Computed values

one NH3 molecule on free-standing pristine hexagonal bilayer SiO2, at the transition state for passing through | r2SCAN+rVV10 | widening of the opening (mean in-plane move of the nearest Si atoms away from the guest) 0.03 Å | widening of the opening (mean in-plane move of the nearest O atoms away from the guest) 0.07 Å
single NH3 molecule on freestanding graphene with a pore formed by removing one six-carbon ring and capping each of the 6 edge atoms with one H, at the saddle point for passage through the sheet | r2SCAN+rVV10 | widening of the opening (mean in-plane move of the nearest H atoms away from the guest) 0.13 Å | widening of the opening (mean in-plane move of the nearest C atoms away from the guest) 0.07 Å